Computed values

Ta5NbO15 (P1) was studied in r²SCAN+D3(BJ)-ATM (remark: doubtful: it includes the strain energy of another functional's geometry), where its E_mix (ref. Ta2O5 and Nb2O5, both Cm) equals 2.197 meV/atom. Within r²SCAN+D3(BJ)-ATM, TaNbO5 (P1) (remark: doubtful: it includes the strain energy of another functional's geometry) is found to have an E_mix (ref. Ta2O5 and Nb2O5, both Cm) of 5.134 meV/atom.